Calculated properties

ωB97M-V/SMD//B3LYP-D4 gives H2O + Si(OH)3(CF3) → CHF3 + Si(OH)4 (in water) (1 mol dm⁻³ in pure water, undissociated forms, no explicit solvent) (remark: checked against only a few measurements) a free energy of reaction ΔGr (T = 25 °C) of -135.0 kJ mol⁻¹ and an electronic reaction energy ΔE of -129.1 kJ mol⁻¹.
ωB97M-V/SMD//B3LYP-D4 predicts that the aqueous reaction HF + C2H8O2Si2 (SMILES O[Si]1(O)C[SiH2]C1) → SiF(OH)2(CH2SiH2CH3) (1 mol dm⁻³ in pure water, undissociated forms, no explicit solvent) (remark: checked against only a few measurements; the continuum hydrates HF too weakly) has a free energy of reaction ΔGr (T = 25 °C) of -191.6 kJ mol⁻¹ and an electronic reaction energy ΔE of -231.7 kJ mol⁻¹.
ωB97M-V/SMD//B3LYP-D4 predicts that HCl + Al(OH)2(PH2)(H2O) → PH3 + AlCl(OH)2(H2O) (in water) (1 mol dm⁻³ in pure water, undissociated forms, no explicit solvent) (remark: checked against only a few measurements) has a free energy of reaction ΔGr (T = 25 °C) of -132.5 kJ mol⁻¹ and an electronic reaction energy ΔE of -130.8 kJ mol⁻¹.
PBE0-D3(BJ)/SMD//B3LYP-D4 gives SiF(SiH3)3 + NH2OH → SiF(ONH2)(SiH3)2 + SiH4 (in water) (1 mol dm⁻³ in pure water, undissociated forms, no explicit solvent) (remark: checked against only a few measurements) a free energy of reaction ΔGr (T = 25 °C) of -68.6 kJ mol⁻¹.
PBE0-D3(BJ)/SMD//B3LYP-D4 predicts that NH2OH + Si2H6 → SiH2(ONH2)(SiH3) + H2 (in water) (1 mol dm⁻³ in pure water, undissociated forms, no explicit solvent) (remark: checked against only a few measurements) has a free energy of reaction ΔGr (T = 25 °C) of -31.2 kJ mol⁻¹.
ωB97M-V/SMD//B3LYP-D4 gives the reaction producing Ga(OH)2(NH2)(H2O) plus GaF2(OH)(H2O) from Ga(OH)2(NHGaF(OH)(H2O))(H2O) and HF in aqueous medium (1 mol dm⁻³ in pure water, undissociated forms, no explicit solvent) (remark: checked against only a few measurements; the continuum hydrates HF too weakly) a free energy of reaction ΔGr (T = 25 °C) of -39.4 kJ mol⁻¹ and an electronic reaction energy ΔE of -25.8 kJ mol⁻¹.
DLPNO-CCSD(T)/CBS//B3LYP-D4 plus ωB97M-V/SMD solvation gives Si(OH)2(CH3)2 + H2O → CH4 + Si(OH)3(CH3) (in water) (1 mol dm⁻³ in pure water, undissociated forms, no explicit solvent) (remark: checked against only a few measurements) a free energy of reaction ΔGr (T = 25 °C) of -105.1 kJ mol⁻¹.
ωB97M-V/SMD//B3LYP-D4 gives the aqueous reaction CH3C(O)OOH + SiH2F(SiH3) → CH3COOH + SiHF(OH)(SiH3) (undissociated molecules at 1 mol/L in pure water, no explicit solvent) (remark: checked against only a few measurements) a free energy of reaction ΔGr (T = 25 °C) of -441.8 kJ mol⁻¹ and an electronic reaction energy ΔE of -451.2 kJ mol⁻¹.